Crystal	System	Method	Remark	Result
bare Cu(111)	band of the bend of CH bonded to two C and Cu (the 5th highest in wavenumber of 8 such; one mode per cell) at the reacting site after the step RuCp2 → Ru(C5H5)* + C5H5*, 0.9 nm² cell	PBEsol	not checked against measurements; the product may have lower forms	infrared intensity (per cell, field normal to the surface) 0.0 km/mol
α-cristobalite SiO2(101) with 4.9 single silanols per nm²	band of the umbrella of CH3 bonded to N (one mode per cell) at the reacting site before the step O-Hf(C5H5)(NMe2)(OH)* + H2O → O-Hf(C5H5)(OH)2* + HNMe2 (earlier: HfCp(NMe2)3 binds at O-H and loses NMe2 as HNMe2, then H2O replaces the grafted group's NMe2 with OH, releasing HNMe2), 1.6 nm² cell	PBEsol	not checked against measurements; rough, from few k-points	infrared intensity (per cell, summed over both in-plane directions) 0.0 km/mol
bare Ru(0001)	band of the skeletal bend at C bonded to O, two Ru and W (mixed with the skeletal bend at Ru bonded to C, O and 9 Ru; the 3rd highest in wavenumber of 3 such; one mode per cell) at the reacting site before the step W(CO)5* → W(CO)4* + CO* (earlier: W(CO)6 dissociates at its bond to CO), 1.0 nm² cell	rev-vdW-DF2	not checked against measurements	infrared intensity (per cell, field normal to the surface) 0.9 km/mol
hydroxylated m-HfO2(-111) (2.3 terminal OH and 2.3 μ-OH per nm²)	band of the skeletal bend at Mo bonded to five F and two O (mixed with the skeletal bend at Hf bonded to F and six O; the lower in wavenumber of 2 such; one mode per cell) at the reacting site after the step O-H* + MoF6 → O-MoF5* + HF, supercell cross-section 1.3 nm²	r2SCAN+rVV10	not checked against measurements; other bonds also changed, which the equation doesn't show; the product may have lower forms; less sure, as it couples to atoms that were held	infrared intensity (per cell, field normal to the surface) 0.6 km/mol
amorphous InGaZnO4 with 6.9 OH per nm²	band of the bend of OH bonded to Ga (mixed with the bend of OH bonded to two Zn; one mode per cell) at the reacting site before the step O-SiH2(NEt2)* + H2O → O-SiH2(OH)* + HNEt2 (earlier: SiH2(NEt2)2 binds at O-H and loses NEt2 as HNEt2), 1.2 nm² cell	r2SCAN+rVV10	not checked against measurements; one small patch, and a learned potential made the glass	infrared intensity (per cell, field normal to the surface) 5.6 km/mol
adsorbate-free Mo(110)	band of the umbrella of CH3 bonded to C (one mode per cell) at the reacting site after the step EtSH → SEt* + H* (EtSH dissociates at a bond to H), supercell cross-section 1.1 nm²	r2SCAN+rVV10	not checked against measurements; the product may have lower forms	infrared intensity (per cell, field normal to the surface) 0.1 km/mol
hydroxylated α-Al2O3(0001), with 15.3 bridging OH per nm²	band of the bend of OH bonded to two Al (mixed with the Si-O stretch of O bonded to two Al and Si; the 2nd highest in wavenumber of 3 such; one mode per cell) at the reacting site before the step O-SiMe3* + Al2Me6 → O-Al2Me5* + SiMe4 (earlier: SiMe3(NMe2) binds at O-H and loses NMe2 as HNMe2), 1.4 nm² cell	rev-vdW-DF2	not checked against measurements	infrared intensity (per cell, field normal to the surface) 55 km/mol
otherwise H-covered Si(110)	band of the Si-H stretch of SiH bonded to three Si (2 modes per cell) at the reacting site after the step SiH2Cl* → SiH* + HCl(g) (at two bonded surface atoms (Si-SiH2Cl and Si-H)), 1.3 nm² cell	r2SCAN+rVV10	not checked against measurements; the product may have lower forms	infrared intensity (per cell, field normal to the surface) 11 km/mol
adsorbate-free Ir(111)	band of the skeletal bend at C bonded to three C and Pt (mixed with the skeletal bend at CH bonded to two C, Ir and Pt; Ir-C stretch of CH2 bonded to C and Ir; the 2nd highest in wavenumber of 3 such; one mode per cell) at the reacting site after the step Pt(MeCp)Me3 → C9H15Pt* + H* (Pt(MeCp)Me3 dissociates at a C-H bond of the ring's methyl), supercell cross-section 1.0 nm²	r2SCAN+rVV10	not checked against measurements; the product may have lower forms	infrared intensity (per cell, field normal to the surface) 4.2 km/mol
Co(0001), with a full layer of H in fcc hollows	band of the in-plane vibration of H bonded to three Co (the 2nd highest in wavenumber of 4 such; 19 modes per cell), 0.8 nm² cell	r2SCAN+rVV10	not checked against measurements	infrared intensity (per cell, field normal to the surface) 0.1 km/mol
β-Si3N4(0001) with 6.0 NH2 and 6.0 NH per nm²	band of the symmetric N-H stretch of weakly hydrogen-bonded NH2 bonded to Si (one mode per cell) at the reacting site after the step N-H* + Hf(NMe2)4 → N-Hf(NMe2)3* + HNMe2, 1.5 nm² cell	rev-vdW-DF2	not checked against measurements; the product may have lower forms	infrared intensity (per cell, field normal to the surface) 8.3 km/mol